Simulation summary

a shorted capacitor of wurtzite Al0.86Sc0.14N (0001) between V-ended VN(111) electrodes (8 cation planes thick, ordered alloy with zigzag chains of the rarer cation, rock-salt VN strained to fit the film, abrupt single-domain model) was studied in spin-polarized r2SCAN+rVV10 on geometries relaxed without spin (remark: the same calculation in HSE06 missed its lab check), where its electron SBH at the interface on the tail side of the polarization vector equals 1.15 eV, its n-type Schottky barrier with polarisation pointing towards the interface equals 2.16 eV, its hole barrier height for polarization directed away from the interface equals 2.79 eV and its Φ_p (P pointing toward the interface) equals 1.77 eV.
Within r2SCAN-D4//ωB97X-D3(BJ), the gas-phase proton-transfer reaction MoO2(CH3O)Br + CH3OH → MoO2(CH3O)2 + HBr (remark: the same calculation in ωB97M-V missed its lab check on activation energies; the saddle lies below the separated products) is found to have an enthalpic barrier at 298 K from infinitely separated reactants along the singlet reaction path of 11.9 kJ mol⁻¹.
The reaction H2O(g) → OH* + H* (dissociative adsorption; OH goes to the Ga atom and H to the As atom) at two bonded surface atoms (bare Ga and bare As) on clean (2×2)-reconstructed GaAs(111)A surface (1.66 nm² cell) was studied in RPBE//r2SCAN+rVV10 (remark: not checked against measurements), where its reactant adsorption energy (negative if bound) equals -0.09 eV and its reaction energy relative to the separated reactants equals 0.27 eV.
Within r2SCAN, an O atom (bonded to 1 In, 1 Ga and 1 Zn at 1.81 to 2.11 Å) (the higher in coupling of 2 such) in amorphous In-Ga-Zn-O (In:Ga:Zn = 1:2:1) (defect-free, quenched sample 7) (remark: such values missed their lab check; a learned potential made the glass) is found to have a C_Q (e²qQ/h) of ¹⁷O of 5.23 MHz and a quadrupole asymmetry parameter η of 0.47.
Within BEEF-vdW on rev-vdW-DF2 geometries, an ordered monolayer of the thiol C6H6S (R-SH → RS* + ½ H2, R = phenyl) on bare θ-TaN(0001), Ta termination (4.48 molecules per nm², 2 per cell) (remark: not checked against measurements) is found to have a substrate workfunction (WF) before SAM deposition of 5.25 eV.
an interstitial H atom near the interface of Al2O3 with In0.5Ga0.5As(110) (0.3 Å into the amorphous Al2O3 from interface 2, the lower (110) face of In0.5Ga0.5As against Al2O3, bonded to 1 As at charge +1, bonded to 1 Al + 1 Ga at charge -1, Fermi level at the VBM of In0.5Ga0.5As, against H2 molecules) was studied in r2SCAN (remark: one site in one model; includes a wider rearrangement of the stack; not checked against measurements), where its E^f (q = -1) equals 0.64 eV.
Within RPBE//rev-vdW-DF2, the surface step SiH3N(CH3)2(ads) → N(CH3)2(ads) + SiH3(ads) on Ni/Si-terminated NiSi(111) with a preadsorbed Cl coverage of 6.9 nm⁻² (1.16 nm² cell) (remark: the layer rearranges into a higher form than its reference, and a lower one may exist; only an estimate, as no saddle converged; the reactant is unbound in this method, so this means little) is found to have an activation energy from the adsorbed reactant of 2.11 eV.
An O atom (bonded to 1 Zn at 1.91 Å and 2 In at 2.04 to 2.14 Å; 5.2 Å from the defect's centre; 5.3 Å into the amorphous InGaZnO4 from the interface) at a Ga vacancy with added 2 H (charge +2; spin moment 1 μB; 2.3 Å into the amorphous InGaZnO4 from the interface) in a stack of all-amorphous HfO2-on-InGaZnO4 stack was studied in HSE06 (remark: one small model of the interface; includes a wider rearrangement of the stack; atoms move off their sites), where its ground-state IAO charge of O equals -1.00 e.